Computed values

Formula, System, Theory, Average Fermi velocity [×10⁵ m/s]
D022 TaAl₃, r2SCAN structure, PBEsol, 4.46